With optB86b-vdW on r2SCAN geometries, we obtain for Ir_{Ti} in TiSi2 (Fddd, #70) (chemical potentials bounded by the elemental phases or spontaneous vacancy formation, competing compounds not considered) (remark: not checked against measurements) a defect formation energy of dissolved Ir, Ti-rich chemical potentials, bulk Ir reference of 0.75 eV and a defect formation energy of dissolved Ir, Si-rich chemical potentials, bulk Ir reference of -0.90 eV.
Calculations on the reaction La-O + H2S → La-SH + H-O of one molecule with one La-O bond in glassy La2Si2O7 (minimum encountered when sampling such bonds) with rev-vdW-DF2 on r2SCAN+rVV10 geometries (remark: the same calculation in r2SCAN+rVV10 missed its lab check on reaction energies; a learned potential made the glass; the search is unsure in glasses with a metal; the attacked bond doesn't fully break) yield an E(product) − E(empty glass) − E(free molecule) of -0.99 eV.